* C₈H₁₂Cl₂CuN₆ (No. 14): r²SCAN+rVV10 quadrupole coupling size (Cl) 24.4 MHz, highest NQR line (Cl) 12.2 MHz
* C₉H₁₄BrNO (No. 9): r²SCAN+rVV10 quadrupole coupling size (N) 1.84 MHz, highest NQR line (N) 1.59 MHz, field gradient Vzz (Br) 71.6 ×10²¹ V/m², field gradient's asymmetry (Br) 0.04, quadrupole coupling size (Br) 535 MHz, highest NQR line (Br) 267 MHz
* TaV₂Pd₈ (No. 12): r2SCAN quadrupole coupling size (V) 0.982 MHz, highest NQR line (V) 0.193 MHz
* ScZrPd₂ (No. 123): r2SCAN quadrupole coupling size (Zr) 3.57 MHz, highest NQR line (Zr) 1.07 MHz, field gradient Vzz (Pd) 1.45 ×10²¹ V/m², field gradient's asymmetry (Pd) 0.21, quadrupole coupling size (Pd) 23.2 MHz, highest NQR line (Pd) 6.88 MHz